Relaxed structures from a DFT study of N on O's site near the interface of amorphous HfO2 on amorphous InGaZn4O7

They can include metastable forms and reference structures, such as a clean host or a free molecule. Learned potentials proposed many of the starting structures, and made any amorphous part.

A periodic cell (Ga11Hf40In11NO156Zn44, charge +4, net moment 1 μB), relaxed in HSE06:
263
Lattice="11 0 0 0 11 0 0 0 26.5684" pbc="T T T"
O 4.435 8.51 0.097
O 2.989 6.355 0.607
O 0.025 7.079 0.629
In 1.412 2.536 0.987
O 9.744 9.449 1.031
O 2 9.963 1.138
Zn 0.172 10.746 1.141
O 6.652 8.944 1.198
Zn 7.365 7.134 1.284
O 5.176 0.15 1.429
O 6.189 5.609 1.354
Zn 5.967 1.919 1.498
O 1.163 4.495 1.476
Zn 2.927 8.32 1.462
In 8.004 10.428 1.743
Zn 4.418 5.937 2.033
Zn 3.355 0.071 2.121
O 10.842 1.532 2.08
O 7.816 1.418 2.256
Zn 10.194 7.857 2.287
O 2.619 1.829 2.526
O 5.342 3.329 2.614
O 8.88 4.107 2.719
Zn 6.913 4.402 2.742
Ga 9.278 2.349 2.816
O 8.445 7.256 2.882
O 4.158 7.731 2.883
Zn 5.528 9.022 2.882
Zn 1.419 5.167 3.226
O 3.397 5.383 3.625
O 0.098 6.51 3.701
O 7.045 9.978 3.697
Zn 0.959 1.837 3.783
In 3.699 3.215 3.787
O 4.033 10.466 3.926
O 10.285 9.185 3.976
In 9.025 5.7 4.185
Zn 5.762 0.293 4.424
O 1.684 3.525 4.441
O 9.936 1.862 4.54
O 7.079 4.887 4.647
O 2.171 8.353 4.565
Zn 8.271 8.766 4.64
Ga 3.534 6.974 4.682
Ga 0.403 7.945 4.825
Zn 10.175 10.945 4.782
O 4.994 2.065 5.036
O 1.313 0.302 5.098
Ga 2.759 10.014 5.144
Zn 6.351 3.368 5.497
O 5.05 7.409 5.634
O 8.269 7.186 5.725
Zn 1.028 4.68 5.929
O 10.038 4.952 5.888
Zn 9.553 3.061 6.136
Zn 6.5 6.158 6.098
O 8.871 10.359 6.103
O 2.394 6.097 6.224
O 5.988 10.859 6.391
O 0.089 7.906 6.616
Ga 1.187 1.351 6.657
O 7.749 2.407 6.718
Zn 5.342 8.981 6.729
Zn 4.666 1.321 6.793
Ga 7.676 0.501 6.917
O 0.457 2.989 6.935
O 5.323 4.505 6.866
O 3.3 9.512 6.858
O 2.847 1.133 7.399
In 9.442 6.548 7.353
Zn 10.198 9.553 7.376
Zn 3.685 5.284 7.491
Zn 1.961 7.652 7.577
O 0.071 0.309 7.686
O 7.6 5.509 7.973
O 6.323 8.328 8.327
In 6.549 3.666 8.402
Ga 2.655 10.461 8.445
O 5.216 2.036 8.518
O 7.701 0.259 8.719
Zn 0.614 3.871 8.736
O 10.658 5.553 8.74
O 9.366 8.375 8.729
O 3.45 6.899 8.832
O 1.441 9.106 8.83
O 2.58 4.158 8.866
Zn 3.285 2.365 9.197
Ga 0.229 0.912 9.433
Zn 4.608 8.357 9.409
Zn 5.752 0.511 9.551
In 6.704 6.452 9.577
O 4.19 10.256 9.555
O 2.029 0.77 9.801
In 7.683 9.334 9.752
O 10.718 2.579 9.868
O 5.303 4.913 9.994
In 10.883 8.918 10.247
Zn 8.236 1.382 10.351
O 7.324 3.136 10.366
In 3.26 5.495 10.414
O 10.108 10.844 10.353
Ga 10.247 5.912 10.462
O 8.393 6.122 10.846
O 6.036 7.992 10.816
O 3.975 2.14 11.047
O 0.5 7.126 11.036
O 6.903 10.975 11.045
Zn 5.518 3.35 11.301
In 3.325 0.035 11.459
O 8.879 8.856 11.455
Zn 8.394 4.271 11.573
O 10.393 4.566 11.731
Zn 10.769 2.639 11.828
O 1.605 9.853 11.904
O 3.669 6.907 12.04
O 2.24 4.619 12.065
Zn 2.042 7.993 12.052
O 9.055 1.628 12.182
Zn 9.313 10.633 12.157
Zn 2.682 2.701 12.469
Zn 8.204 7.376 12.481
Ga 5.116 7.988 12.468
O 4.641 9.762 12.524
Zn 6.302 10.781 12.862
Zn 0.566 5.526 13.014
O 5.09 4.038 13.097
O 0.939 1.865 13.201
O 3.655 0.994 13.419
O 6.415 7.046 13.408
O 8.147 4.13 13.506
Zn 3.494 5.226 13.499
Zn 0.97 10.866 13.51
O 6.474 1.624 13.651
Ga 8.185 2.293 13.698
O 1.317 7.278 13.69
O 9.476 6.702 13.813
O 10.141 10.03 13.804
Zn 6.453 5.076 13.939
Zn 10.642 8.184 14.216
O 7.049 9.596 14.241
O 2.952 3.272 14.475
Hf 4.789 2.274 14.586
Zn 3.979 10.364 14.587
O 10.993 4.405 14.678
O 4.377 8.384 14.746
O 9.179 1.452 14.975
O 1.989 10.087 15.028
Hf 1.116 2.852 15.127
Hf 9.279 5.347 15.304
O 3.052 5.951 15.277
Hf 2.443 7.884 15.331
Hf 8.64 10.335 15.27
Hf 6.412 7.857 15.443
O 7.257 5.929 15.578
O 5.207 3.868 15.868
O 4.756 0.754 15.956
O 8.385 8.363 16.042
O 8.29 3.793 16.137
O 0.517 8.001 16.067
O 0.475 1.435 16.372
O 7.564 0.439 16.578
O 10.141 10.095 16.567
O 1.982 3.505 16.895
Hf 3.526 4.808 16.862
O 5.261 6.535 16.893
Hf 8.944 2.026 16.965
O 5.808 9.073 16.972
Hf 1.158 10.419 16.954
O 9.776 6.069 17.149
Hf 6.636 4.669 17.227
O 2.751 8.777 17.182
Hf 9.969 8.106 17.351
Hf 5.797 0.021 17.564
O 10.276 3.502 17.947
O 7.292 2.744 18.048
Hf 4.377 7.95 18.084
O 1.989 0.655 18.26
O 4.895 4.231 18.347
O 2.988 6.197 18.275
O 9.919 1.03 18.474
Hf 0.907 2.3 18.457
O 0.203 9.439 18.616
O 7.614 5.731 18.715
O 8.697 8.533 18.908
O 4.579 9.884 18.892
O 7.277 0.055 19.057
O 5.04 1.464 19.105
Hf 9.504 4.984 19.096
O 2.234 3.725 19.386
O 0.409 6.959 19.463
Hf 9.217 10.518 19.601
O 5.544 7.377 19.736
Hf 7.192 1.933 19.88
Hf 4.153 3.243 19.905
Hf 1.911 5.694 19.971
O 8.658 3.466 20.237
Hf 7.552 7.476 20.18
Hf 1.008 8.791 20.32
Hf 4.267 0.005 20.466
O 0.487 1.946 20.556
O 10.967 4.69 20.569
O 2.76 7.651 20.563
O 2.345 10.368 20.745
O 8.739 1.026 20.904
O 5.933 3.237 20.87
O 8.927 6.27 20.889
O 10.703 10.228 21.073
O 3.347 1.741 21.191
O 3.711 5.043 21.2
O 8.01 9.31 21.161
Hf 4.563 7.421 21.526
O 6.034 0.711 21.589
Hf 9.834 2.598 21.632
O 4.806 9.426 21.701
Hf 1.575 0.874 21.894
Hf 10.407 5.867 22.138
O 0.031 7.948 22.087
O 1.486 5.907 22.2
O 6.544 7.527 22.235
Hf 6.669 9.935 22.476
Hf 6.121 2.607 22.748
O 1.508 3.16 22.942
O 6.637 4.699 22.912
O 10.788 1.095 23.028
O 8.045 2.361 23.015
O 9.954 4.176 23.035
Hf 2.84 4.531 23.049
Hf 10.155 9.741 23.009
O 1.443 9.7 23.178
O 3.675 7.26 23.318
Hf 1.612 7.634 23.465
O 8.372 10.652 23.469
O 4.362 3.281 23.608
N 7.431 5.178 23.772
O 9.005 8.13 23.796
O 2.312 0.984 23.923
O 5.973 1.185 24.253
Hf 7.179 7.337 24.293
O 6.201 9.128 24.404
Hf 0.648 2.27 24.628
O 0.113 6.745 24.581
Hf 8.046 1.113 24.717
O 2.502 5.6 24.739
Zn 9.399 4.01 24.939
O 7.544 4.377 24.906
O 10.764 9.75 24.989
Hf 4.106 1.949 25.147
O 5.652 6.265 25.188
Hf 1.93 10.369 25.187
O 9.639 2.075 25.302
O 2.218 8.34 25.268
Hf 3.89 7.069 25.46
O 0.185 4.055 25.608
O 3.865 10.974 25.639
O 2.47 2.895 25.788
Hf 9.973 8.078 25.777
O 8.192 7.222 26.058
O 0.907 0.864 26.175
O 7.455 0.059 26.304
Zn 6.03 4.621 26.256
Hf 5.619 10.058 26.302
O 5.39 2.822 26.375
Hf 1.154 5.635 26.379

A periodic cell (Ga11Hf40In11NO156Zn44, charge +3), relaxed in HSE06:
263
Lattice="11 0 0 0 11 0 0 0 26.5684" pbc="T T T"
O 4.447 8.401 0.094
O 0.009 7.058 0.529
O 2.967 6.295 0.607
O 9.751 9.45 0.88
In 1.509 2.451 0.981
O 6.75 8.893 1.079
Zn 0.23 10.684 1.14
Zn 7.409 7.047 1.197
O 6.205 5.522 1.301
O 1.99 9.883 1.366
Zn 5.892 1.792 1.49
O 1.164 4.41 1.472
Zn 2.919 8.238 1.46
In 8.027 10.427 1.642
O 5.146 10.972 1.55
Zn 4.454 5.925 2.001
O 10.896 1.492 2.061
O 7.854 1.386 2.206
Zn 10.207 7.834 2.202
Zn 3.323 10.98 2.273
O 2.671 1.797 2.554
O 5.425 3.223 2.658
O 8.917 4.068 2.708
Zn 6.954 4.342 2.727
Ga 9.32 2.309 2.782
O 8.481 7.192 2.799
Zn 5.575 9.033 2.786
O 4.228 7.712 2.872
Zn 1.463 5.131 3.203
O 3.446 5.361 3.603
O 0.14 6.493 3.646
O 7.09 9.953 3.636
Zn 0.985 1.824 3.788
In 3.756 3.193 3.804
O 10.299 9.163 3.916
O 4.062 10.453 4.043
In 9.058 5.681 4.154
Zn 5.812 0.248 4.441
O 1.732 3.509 4.435
O 9.974 1.838 4.518
O 7.112 4.862 4.636
O 2.209 8.326 4.571
Zn 8.298 8.769 4.626
Ga 3.585 6.957 4.668
Ga 0.426 7.929 4.776
Zn 10.207 10.915 4.776
O 1.326 0.271 5.116
O 5.036 2.041 5.066
Ga 2.77 9.977 5.209
Zn 6.399 3.343 5.511
O 8.306 7.173 5.688
O 5.082 7.379 5.652
Zn 1.068 4.675 5.917
O 10.073 4.943 5.866
Zn 9.592 3.047 6.121
Zn 6.539 6.13 6.094
O 8.91 10.333 6.105
O 2.438 6.075 6.221
O 6.037 10.825 6.401
O 0.118 7.899 6.575
Ga 1.216 1.337 6.667
O 7.798 2.384 6.721
Zn 5.377 8.953 6.744
Zn 4.706 1.283 6.809
Ga 7.721 0.478 6.943
O 0.503 2.986 6.92
O 5.362 4.491 6.88
O 3.315 9.456 6.912
In 9.475 6.554 7.339
O 2.876 1.093 7.407
Zn 10.26 9.535 7.403
Zn 3.719 5.277 7.507
Zn 1.999 7.658 7.564
O 0.074 0.321 7.686
O 7.633 5.511 7.978
O 6.355 8.324 8.345
In 6.576 3.662 8.43
O 5.249 2.022 8.523
Ga 2.668 10.45 8.484
O 7.716 0.252 8.746
Zn 0.643 3.882 8.724
O 10.696 5.572 8.733
O 9.407 8.369 8.749
O 3.472 6.9 8.838
O 1.416 9.118 8.811
O 2.612 4.149 8.887
Zn 3.321 2.356 9.212
Ga 0.234 0.92 9.431
Zn 4.637 8.354 9.434
Zn 5.744 0.524 9.62
In 6.742 6.458 9.592
O 4.187 10.245 9.606
O 2.035 0.779 9.82
O 10.675 2.59 9.798
In 7.721 9.339 9.776
O 5.337 4.915 10.018
In 10.936 8.945 10.313
Zn 8.252 1.369 10.399
O 7.351 3.134 10.397
In 3.288 5.518 10.44
O 10.111 10.87 10.371
Ga 10.274 5.935 10.456
O 6.056 7.993 10.83
O 8.423 6.133 10.863
O 4.056 2.098 11.043
O 0.52 7.128 11.074
O 6.912 10.976 11.078
Zn 5.551 3.361 11.348
O 8.924 8.869 11.476
In 3.301 10.996 11.52
Zn 8.418 4.282 11.606
Zn 10.753 2.64 11.749
O 10.409 4.568 11.704
O 1.573 9.815 11.926
O 2.28 4.62 12.065
O 3.689 6.911 12.065
Zn 2.046 7.968 12.167
Zn 9.376 10.638 12.205
O 9.063 1.621 12.258
Zn 2.725 2.696 12.383
Zn 8.27 7.395 12.519
Ga 5.149 7.964 12.499
O 4.668 9.737 12.576
Zn 6.325 10.798 12.905
O 1.005 1.854 12.96
Zn 0.555 5.462 13.047
O 5.123 4.024 13.161
O 3.694 0.952 13.444
O 6.494 7.061 13.401
O 8.166 4.134 13.541
Zn 3.473 5.145 13.591
O 6.512 1.631 13.746
Zn 1.008 10.885 13.662
Ga 8.23 2.301 13.795
O 1.351 7.146 13.776
Zn 6.476 5.114 13.926
O 9.502 6.701 13.883
O 10.155 10.008 13.857
Zn 10.709 8.161 14.281
O 7.093 9.616 14.269
O 2.935 3.227 14.404
Hf 4.778 2.242 14.637
O 10.91 4.303 14.634
Zn 4.027 10.268 14.585
O 4.445 8.228 14.762
O 2.132 9.753 14.892
Hf 1.104 2.712 14.954
O 9.248 1.562 15.137
Hf 9.261 5.294 15.323
Hf 8.673 10.373 15.316
O 3.067 5.78 15.416
Hf 2.513 7.738 15.415
Hf 6.439 7.867 15.475
O 0.91 0.884 15.581
O 7.23 5.927 15.58
O 4.725 0.706 15.994
O 5.078 3.781 16.035
O 8.397 8.394 16.079
O 8.163 3.819 16.221
O 0.572 8.02 16.15
O 7.48 0.508 16.515
O 10.151 10.068 16.605
O 1.788 3.301 16.791
Hf 1.224 10.303 16.821
Hf 3.35 4.597 17.032
O 5.371 6.59 17.003
O 5.814 9.121 16.986
Hf 8.706 2.097 17.133
O 9.775 6.073 17.143
O 2.824 8.782 17.211
Hf 6.543 4.757 17.31
Hf 9.967 8.103 17.382
Hf 5.798 0.069 17.607
O 10.221 3.539 18.008
O 1.858 0.695 18.085
Hf 4.426 7.962 18.135
O 2.936 6.215 18.243
O 10.086 1.078 18.278
O 7.207 2.864 18.269
Hf 0.85 2.307 18.522
O 4.85 4.306 18.481
O 0.195 9.436 18.637
O 7.639 5.845 18.769
O 8.679 8.66 18.908
O 7.47 0.254 18.972
O 4.706 9.874 18.981
O 5.001 1.479 19.13
O 2.285 3.787 19.159
Hf 9.508 5.052 19.151
O 0.341 6.919 19.481
Hf 9.358 10.629 19.522
O 5.571 7.406 19.81
Hf 4.138 3.223 20.006
Hf 1.91 5.702 19.954
Hf 7.231 1.958 20.16
Hf 7.589 7.595 20.177
O 8.647 3.587 20.327
Hf 1.044 8.8 20.303
Hf 4.299 0.04 20.502
O 0.541 2.012 20.548
O 2.809 7.631 20.512
O 2.364 10.352 20.577
O 10.934 4.686 20.694
O 8.977 1.131 20.827
O 8.917 6.395 20.933
O 10.866 10.359 21.045
O 5.856 3.218 21.078
O 3.265 1.719 21.203
O 3.449 4.85 21.209
O 6.157 0.512 21.342
O 8.316 9.475 21.285
Hf 4.579 7.594 21.587
Hf 9.921 2.808 21.685
Hf 1.518 0.749 21.835
O 4.701 9.53 21.885
O 0.023 8.121 22.083
Hf 10.382 6.044 22.216
O 1.455 6.054 22.191
O 6.619 7.878 22.174
O 5.76 5.54 22.318
Hf 6.714 9.995 22.476
O 7.991 2.452 22.739
Hf 9.92 9.927 22.848
O 1.098 3.291 22.95
O 10.756 1.029 23.007
Hf 6.26 3.355 23.049
Hf 2.594 4.53 23.052
O 9.608 4.474 23.075
O 1.808 9.756 23.063
N 6.644 5.535 23.166
O 3.671 7.225 23.335
Hf 1.601 7.751 23.461
O 8.224 10.82 23.574
O 4.257 3.58 23.685
O 8.907 8.205 23.755
O 2.275 1.108 23.853
O 5.816 1.544 24.002
Hf 7.126 7.415 24.287
O 0.04 6.767 24.432
O 6.161 9.146 24.464
Hf 0.531 2.252 24.657
O 2.384 5.635 24.745
O 10.869 9.648 24.708
Hf 7.806 1.406 24.751
Zn 9.161 4.057 24.938
Hf 4.021 1.991 24.999
Hf 1.971 10.389 25.023
O 7.312 3.556 25.056
O 5.677 6.13 25.124
O 9.598 2.002 25.21
O 2.251 8.365 25.277
Hf 3.869 6.972 25.444
O 10.967 4.084 25.593
Hf 9.98 8.078 25.641
O 3.873 10.994 25.574
O 2.312 2.969 25.696
O 8.242 7.069 25.95
O 0.938 0.777 26.146
O 7.221 0.252 26.276
Zn 6.05 4.404 26.28
Hf 5.544 10.018 26.326
Hf 1.084 5.533 26.38
O 5.066 2.704 26.492

A periodic cell (Ga11Hf40In11NO156Zn44, charge +2, net moment 1 μB), relaxed in HSE06:
263
Lattice="11 0 0 0 11 0 0 0 26.5684" pbc="T T T"
O 4.381 8.478 0.139
O 10.988 7.08 0.526
O 2.941 6.345 0.645
O 9.739 9.472 0.855
In 1.517 2.464 0.969
O 6.766 8.896 1.013
Zn 0.221 10.703 1.127
Zn 7.415 7.046 1.173
O 6.211 5.527 1.342
Zn 5.892 1.796 1.448
O 1.173 4.419 1.491
Zn 2.883 8.266 1.5
O 1.95 9.905 1.469
O 5.155 10.962 1.54
In 8.01 10.462 1.575
Zn 4.455 5.966 1.996
O 10.905 1.513 2.058
O 7.868 1.407 2.177
Zn 10.204 7.864 2.185
Zn 3.335 0.003 2.272
O 2.676 1.818 2.55
O 5.459 3.182 2.688
O 8.927 4.082 2.708
Zn 6.958 4.337 2.732
Zn 5.568 9.078 2.7
Ga 9.329 2.322 2.768
O 8.478 7.218 2.802
O 4.24 7.74 2.891
Zn 1.479 5.141 3.215
O 3.462 5.373 3.608
O 0.141 6.495 3.65
O 7.091 9.965 3.595
Zn 0.994 1.83 3.783
In 3.769 3.197 3.799
O 10.302 9.164 3.907
In 9.068 5.685 4.148
O 4.057 10.48 4.052
Zn 5.819 0.242 4.436
O 1.745 3.513 4.446
O 9.971 1.846 4.51
Zn 8.283 8.725 4.528
O 7.127 4.858 4.647
O 2.211 8.328 4.582
Ga 3.604 6.974 4.663
Ga 0.426 7.933 4.774
Zn 10.187 10.918 4.756
O 1.318 0.276 5.116
O 5.033 2.039 5.08
Ga 2.767 9.987 5.205
Zn 6.395 3.34 5.507
O 8.311 7.18 5.678
O 5.082 7.37 5.683
Zn 1.07 4.673 5.924
O 10.076 4.946 5.869
Zn 9.589 3.049 6.113
Zn 6.548 6.127 6.099
O 8.911 10.351 6.103
O 2.434 6.077 6.232
O 6.04 10.822 6.401
O 0.115 7.905 6.574
Ga 1.211 1.331 6.669
O 7.797 2.388 6.73
Zn 4.702 1.275 6.812
Zn 5.382 8.955 6.753
Ga 7.721 0.48 6.947
O 0.494 2.979 6.922
O 5.364 4.487 6.886
O 3.315 9.462 6.911
In 9.475 6.557 7.335
O 2.872 1.095 7.416
Zn 10.236 9.538 7.387
Zn 3.724 5.28 7.506
Zn 2.004 7.657 7.56
O 0.09 0.303 7.699
O 7.632 5.517 7.98
In 6.581 3.657 8.428
O 6.354 8.326 8.36
O 5.251 2.016 8.525
Ga 2.668 10.445 8.487
Zn 0.64 3.876 8.726
O 10.687 5.564 8.735
O 9.407 8.369 8.747
O 7.718 0.249 8.751
O 3.48 6.893 8.845
O 1.435 9.099 8.826
O 2.61 4.143 8.888
Zn 3.322 2.351 9.214
Ga 0.237 0.911 9.441
Zn 4.636 8.349 9.454
Zn 5.743 0.522 9.627
In 6.739 6.453 9.603
O 4.189 10.241 9.609
O 2.037 0.77 9.83
O 10.676 2.581 9.802
In 7.718 9.334 9.785
O 5.338 4.904 10.02
In 10.939 8.935 10.308
Zn 8.251 1.361 10.409
O 7.355 3.127 10.398
In 3.288 5.509 10.443
O 10.114 10.86 10.38
Ga 10.27 5.925 10.46
O 6.05 7.98 10.847
O 8.421 6.122 10.87
O 4.06 2.089 11.044
O 0.517 7.119 11.075
O 6.911 10.968 11.083
Zn 5.553 3.353 11.35
O 8.922 8.856 11.478
In 3.303 10.983 11.527
Zn 8.414 4.274 11.62
O 10.407 4.557 11.708
Zn 10.749 2.63 11.755
O 1.573 9.802 11.927
O 2.278 4.606 12.061
O 3.688 6.901 12.068
Zn 2.041 7.955 12.177
Zn 9.382 10.623 12.215
O 9.062 1.607 12.267
Zn 2.725 2.683 12.384
Zn 8.271 7.387 12.534
Ga 5.145 7.949 12.53
O 4.673 9.728 12.578
Zn 6.331 10.783 12.915
O 1.005 1.839 12.955
Zn 0.543 5.452 13.061
O 5.123 4.013 13.159
O 3.692 0.936 13.444
O 6.501 7.04 13.412
O 8.161 4.115 13.548
Zn 3.47 5.13 13.588
Zn 1.011 10.865 13.668
O 6.512 1.617 13.751
Ga 8.233 2.284 13.814
O 1.353 7.129 13.783
Zn 6.471 5.095 13.947
O 9.508 6.678 13.889
O 10.158 9.986 13.861
Zn 10.711 8.14 14.304
O 7.107 9.598 14.269
O 2.931 3.209 14.4
Hf 4.777 2.228 14.642
O 10.903 4.282 14.634
Zn 4.03 10.253 14.593
O 4.454 8.209 14.747
O 2.138 9.725 14.889
Hf 1.101 2.693 14.956
O 9.253 1.543 15.151
Hf 9.258 5.274 15.339
Hf 8.68 10.352 15.331
O 3.073 5.76 15.407
Hf 2.522 7.717 15.43
Hf 6.445 7.85 15.497
O 0.924 0.858 15.566
O 7.234 5.909 15.594
O 4.725 0.693 15.996
O 5.08 3.766 16.026
O 8.408 8.374 16.09
O 8.157 3.794 16.227
O 0.583 7.989 16.16
O 7.481 0.486 16.519
O 10.17 10.042 16.602
O 1.786 3.286 16.786
Hf 1.238 10.291 16.83
Hf 3.35 4.58 17.033
O 5.369 6.583 17.004
O 5.813 9.111 16.989
O 9.779 6.057 17.147
Hf 8.694 2.078 17.162
O 2.831 8.781 17.209
Hf 6.543 4.736 17.33
Hf 9.989 8.086 17.407
Hf 5.797 0.064 17.625
O 10.223 3.523 17.995
O 1.859 0.699 18.075
O 2.93 6.207 18.212
Hf 4.425 7.947 18.158
O 10.088 1.062 18.284
O 7.199 2.853 18.289
Hf 0.846 2.305 18.528
O 4.841 4.284 18.473
O 0.207 9.44 18.642
O 7.638 5.822 18.762
O 8.678 8.656 18.906
O 7.472 0.261 18.979
O 4.708 9.867 18.973
O 4.999 1.46 19.145
O 2.287 3.787 19.156
Hf 9.507 5.038 19.152
O 0.356 6.937 19.437
Hf 9.357 10.616 19.535
O 5.584 7.384 19.796
Hf 1.909 5.71 19.942
Hf 4.134 3.204 20.016
Hf 7.221 1.942 20.212
Hf 7.597 7.585 20.19
O 8.66 3.57 20.313
Hf 1.057 8.793 20.308
O 0.545 2.018 20.547
O 2.835 7.615 20.48
Hf 4.304 10.995 20.523
O 2.361 10.349 20.563
O 10.953 4.696 20.678
O 8.978 1.111 20.845
O 8.962 6.393 20.888
O 10.87 10.362 21.043
O 5.841 3.226 21.071
O 3.273 1.699 21.201
O 3.466 4.897 21.196
O 8.322 9.464 21.281
O 6.151 0.476 21.359
Hf 4.62 7.445 21.608
Hf 9.916 2.801 21.689
Hf 1.521 0.75 21.83
O 4.706 9.442 21.848
O 6.634 7.872 22.143
O 0.002 8.13 22.075
Hf 10.383 6.032 22.221
O 1.444 6.088 22.183
O 5.769 5.582 22.366
Hf 6.687 9.939 22.488
O 7.956 2.482 22.692
Hf 9.886 9.941 22.834
O 10.759 1.065 22.993
O 1.17 3.33 22.962
Hf 6.262 3.533 23.024
N 6.926 5.543 23.042
O 1.806 9.786 23.04
O 9.696 4.421 23.083
Hf 2.625 4.605 23.067
O 3.613 7.247 23.347
Hf 1.572 7.789 23.465
O 8.194 10.834 23.557
O 4.263 3.639 23.701
O 2.275 1.137 23.84
O 8.86 8.242 23.774
O 5.799 1.61 23.993
Hf 7.105 7.31 24.274
O 0.009 6.779 24.417
O 6.115 9.092 24.447
Hf 0.527 2.301 24.641
Hf 7.771 1.459 24.678
O 10.86 9.655 24.674
O 2.362 5.671 24.784
Zn 9.148 4.09 24.947
Hf 4.038 2.027 24.977
O 7.298 3.613 25.05
Hf 1.958 10.433 24.993
O 9.578 2.039 25.158
O 5.62 6.211 25.258
O 2.206 8.418 25.283
Hf 3.835 7.034 25.471
O 3.863 0.023 25.561
O 10.951 4.104 25.627
Hf 9.952 8.09 25.613
O 2.303 2.987 25.695
O 8.258 6.995 25.928
O 0.918 0.795 26.131
O 7.186 0.3 26.236
Zn 6.019 4.457 26.269
Hf 5.537 10.023 26.263
Hf 1.07 5.551 26.404
O 5.041 2.748 26.502
